Simulation summary

crystal & case & functional & remark & result \\
\hline
gas-phase dissociative electron attachment e⁻ + V(OMe) → V + OCH3⁻ & - & PBE0-D3(BJ)//ωB97X-D3(BJ) & not checked against measurements; a ground state's spin is unsure & 0 K thermochemical limit for the reaction 2.75 eV \\
bare (001) surface of C54-TiSi$_{2}$ & surface Ti atom (bonded to 8 Si, and to C of the adsorbate; level with the adsorbate-free surface's top heavy atom) beside reacted SiHMe3 (split into C3H9Si (on Si and Ti) and H (on Si and Ti)), at a coverage of 0.64/nm² & r2SCAN+rVV10 & the thin slab distorts; the surface is metastable, as it has a lower form; other products may be lower & shortest Ti–Si bond length 2.56 angstrom; maximum bond distance r$_{max}$(Ti–Si) 2.87 angstrom; d(Ti–C_ads) 2.60 angstrom \\
gas-phase ion-pair formation e⁻ + HfCl3(NMe2) → HfCl3⁺ + NMe2⁻ + e⁻ & - & ωB97M-V//ωB97X-D3(BJ) & not checked against measurements & 0 K thermochemical limit for the reaction 11.52 eV \\
amorphous InGaZnO4 & Ga atom (bonded to 5 O at 1.85 to 2.19 Å), defect-free, quenched sample 1 & r2SCAN with semicore states & such values missed their lab check; a learned potential made the glass & nuclear quadrupole coupling constant C_Q of ⁷¹Ga -9.6 MHz \\
unsupported 8-cation-layer (011) slab cleaved from ferroelectric o-HfO$_{2}$ (Pca21) & polar axis: c, adsorbate: O as peroxide, atoms added per face per cell: 3, cell area: 37 Å² & PBEsol on r2SCAN+rVV10 geometries & not checked against measurements; includes the effect of the field from its faces' net charge & slab energy in excess of the bulk crystal and free O$_{2}$ at 0 K, divided by the total area of both surfaces 2.197 J m⁻²; energy above the monoclinic bulk (space group P21/c), with O$_{2}$ referenced to the free molecule at 0 K 696.7 meV per cation \\
a-InGaZnO (In:Ga:Zn = 1:1:2) & In atom (bonded to 6 O at 2.06 to 2.29 Å), defect-free, melt-quenched sample 4 & HSE06 on r2SCAN geometries & such values missed their lab check, which had only other elements; a learned potential made the glass & ¹¹⁵In quadrupole coupling C_Q (eQV_zz/h) 171 MHz \\
amorphous Al$_{2}$O$_{3}$ layer on beta-Ga$_{2}$O$_{3}$(-201) & Ga atom (bonded to 1 H at 1.75 Å and 3 O at 1.79 to 1.83 Å; bonded to the added H; 0.5 Å into the β-Ga2O3 from the interface) at an O vacancy with added H (charge +1; 1.0 Å into the β-Ga2O3 from the interface) in a stack & HSE06 ΔSCF & atoms' shifts narrowly missed their lab check; one small model of the interface; the glass has partly ordered & Ga 2p core-level shift relative to the same atom in the defect-free structure 0.84 eV \\
phosphosilicate glass with one P to eight Si (modelled as Si32P4O74) & reaction P-O + H2O → P-OH + H-O of one molecule with one P-O bond, at one 1.54 Å bond picked as typical, with the attacked P bonded to 4 O, and the leaving O to 1 P and 1 Si at an angle of 157° to the bond & rev-vdW-DF2 on r2SCAN+rVV10 geometries & the same calculation in r2SCAN+rVV10 missed its lab check on reaction energies; the glass is a bond-switching model & ΔE$_{rxn}$ (vs. free molecule + empty glass, negative = favourable) 0.45 eV \\